Simulation summary

1. Ga2InSc5 [I4/mcm, No. 140]: DFT-r2SCAN average Bader volume per Sc atom 14.3 Å^3, average Bader volume per In atom 43.1 Å^3, average Bader volume per Ga atom 30.2 Å^3
2. La2PdS3 [C2/c]: r2SCAN+rVV10 average Bader volume per La atom 21.2 Å^3, average Bader volume per Pd atom 24.4 Å^3, average Bader volume per S atom 28.0 Å^3
3. Au5GeBi [P4/mmm]: DFT-r2SCAN average Bader volume per Au atom 20.7 Å^3, average Bader volume per Ge atom 15.2 Å^3, average Bader volume per Bi atom 25.3 Å^3
4. Al4Pt2LaSi [P4/nmm, No. 129]: DFT-r2SCAN average Bader volume per La atom 21.1 Å^3, average Bader volume per Pt atom 35.3 Å^3, average Bader volume per Al atom 7.6 Å^3, average Bader volume per Si atom 26.5 Å^3
5. V4EuCa3O12 [Pm, No. 6]: r2SCAN+U average Bader volume per Ca atom 11.3 Å^3, average Bader volume per Eu atom 14.8 Å^3, average Bader volume per V atom 6.8 Å^3, average Bader volume per O atom 11.9 Å^3
6. Ce4OS4Cl2 [Cmc21, No. 36]: DFT-r2SCAN average Bader volume per Ce atom 19.5 Å^3, average Bader volume per O atom 13.0 Å^3, average Bader volume per S atom 27.8 Å^3, average Bader volume per Cl atom 28.4 Å^3
7. Cu6La5O4S7 [Imma, No. 74]: DFT-r2SCAN average Bader volume per La atom 19.3 Å^3, average Bader volume per Cu atom 12.2 Å^3, average Bader volume per O atom 13.1 Å^3, average Bader volume per S atom 23.7 Å^3
8. VPdSe4 [C2/m, No. 12]: r2SCAN+rVV10 average Bader volume per Pd atom 15.3 Å^3, average Bader volume per V atom 10.0 Å^3, average Bader volume per Se atom 24.5 Å^3
9. Cu2RaO2 [I41/amd, No. 141]: DFT-r2SCAN average Bader volume per Ra atom 27.1 Å^3, average Bader volume per Cu atom 16.5 Å^3, average Bader volume per O atom 13.6 Å^3
10. hexagonal Ir2YBa3O9: DFT-r2SCAN average Bader volume per Ba atom 22.7 Å^3, average Bader volume per Y atom 11.6 Å^3, average Bader volume per Ir atom 11.2 Å^3, average Bader volume per O atom 12.9 Å^3
11. GaInMgSc [Pmmm, No. 47]: DFT-r2SCAN average Bader volume per Sc atom 12.9 Å^3, average Bader volume per Mg atom 7.0 Å^3, average Bader volume per In atom 31.4 Å^3, average Bader volume per Ga atom 28.3 Å^3
12. Ir3MnV2 [Cmmm, No. 65]: DFT-r2SCAN average Bader volume per V atom 9.0 Å^3, average Bader volume per Mn atom 9.8 Å^3, average Bader volume per Ir atom 18.1 Å^3
13. SnCu2O3 [Imm2, No. 44]: DFT-r2SCAN average Bader volume per Cu atom 12.7 Å^3, average Bader volume per Sn atom 13.6 Å^3, average Bader volume per O atom 13.0 Å^3
14. WRu2Ba4O12 [R3m, No. 160]: DFT-r2SCAN average Bader volume per Ba atom 21.2 Å^3, average Bader volume per Ru atom 10.0 Å^3, average Bader volume per W atom 8.8 Å^3, average Bader volume per O atom 12.4 Å^3
15. Sn3Ru4Ti [I4/mmm, No. 139]: DFT-r2SCAN average Bader volume per Ti atom 9.5 Å^3, average Bader volume per Ru atom 17.8 Å^3, average Bader volume per Sn atom 15.3 Å^3
16. Sn2La6GeTe3 [C2/m, No. 12]: r2SCAN+rVV10 average Bader volume per La atom 24.9 Å^3, average Bader volume per Sn atom 44.3 Å^3, average Bader volume per Ge atom 39.3 Å^3, average Bader volume per Te atom 44.4 Å^3
17. SnZnRb2Se4 [I-42m, No. 121]: r2SCAN+rVV10 average Bader volume per Rb atom 25.2 Å^3, average Bader volume per Zn atom 15.1 Å^3, average Bader volume per Sn atom 20.5 Å^3, average Bader volume per Se atom 35.8 Å^3
18. ZnPt2TiLa [I-4m2, No. 119]: DFT-r2SCAN average Bader volume per La atom 21.0 Å^3, average Bader volume per Ti atom 11.1 Å^3, average Bader volume per Pt atom 26.1 Å^3, average Bader volume per Zn atom 14.7 Å^3
19. Cr9Fe3SrO19 [P63/mmc, No. 194]: r2SCAN+U average Bader volume per Sr atom 16.5 Å^3, average Bader volume per Fe atom 9.3 Å^3, average Bader volume per Cr atom 7.6 Å^3, average Bader volume per O atom 11.7 Å^3
20. Y3Ni4Zn7 [C2/m]: DFT-r2SCAN average Bader volume per Y atom 15.2 Å^3, average Bader volume per Ni atom 16.9 Å^3, average Bader volume per Zn atom 16.0 Å^3
21. AlPt2Mg3La2 [Cm, No. 8]: DFT-r2SCAN average Bader volume per La atom 25.1 Å^3, average Bader volume per Mg atom 10.7 Å^3, average Bader volume per Pt atom 40.5 Å^3, average Bader volume per Al atom 18.3 Å^3
22. Ag2BiCl6 [P42/mnm]: r2SCAN+rVV10 average Bader volume per Ag atom 17.4 Å^3, average Bader volume per Bi atom 20.5 Å^3, average Bader volume per Cl atom 29.7 Å^3
23. Mo3NbTa4 [Pmmm, No. 47]: DFT-r2SCAN average Bader volume per Ta atom 16.2 Å^3, average Bader volume per Nb atom 16.4 Å^3, average Bader volume per Mo atom 18.1 Å^3
24. Cu4IrSc5 [P4/mmm, No. 123]: DFT-r2SCAN average Bader volume per Sc atom 11.1 Å^3, average Bader volume per Ir atom 25.6 Å^3, average Bader volume per Cu atom 21.9 Å^3
25. AgLa2S4 [P21/c, No. 14]: DFT-r2SCAN average Bader volume per Ag atom 19.7 Å^3, average Bader volume per La atom 20.9 Å^3, average Bader volume per S atom 25.3 Å^3
26. Ca2Au3Bi [P6/mmm]: DFT-r2SCAN average Bader volume per Ca atom 14.1 Å^3, average Bader volume per Au atom 28.2 Å^3, average Bader volume per Bi atom 31.6 Å^3
27. Pt2Ni5Co2 [C2/m, No. 12]: DFT-r2SCAN average Bader volume per Co atom 10.1 Å^3, average Bader volume per Ni atom 10.6 Å^3, average Bader volume per Pt atom 16.6 Å^3
28. Ga3La2 [Cmcm, No. 63]: DFT-r2SCAN average Bader volume per La atom 25.7 Å^3, average Bader volume per Ga atom 25.6 Å^3
29. NiZr4P [P4/mcc, No. 124]: DFT-r2SCAN average Bader volume per Zr atom 18.1 Å^3, average Bader volume per Ni atom 18.9 Å^3, average Bader volume per P atom 20.2 Å^3
30. FeCoPd4 [P4/mmm]: DFT-r2SCAN average Bader volume per Fe atom 10.6 Å^3, average Bader volume per Co atom 10.8 Å^3, average Bader volume per Pd atom 15.6 Å^3
31. Sr3Ge2P4 [P21/c]: r2SCAN+rVV10 average Bader volume per Sr atom 19.6 Å^3, average Bader volume per Ge atom 17.5 Å^3, average Bader volume per P atom 33.2 Å^3
32. ZrGeCl6 [C2/m]: r2SCAN+rVV10 average Bader volume per Zr atom 11.8 Å^3, average Bader volume per Ge atom 15.9 Å^3, average Bader volume per Cl atom 30.1 Å^3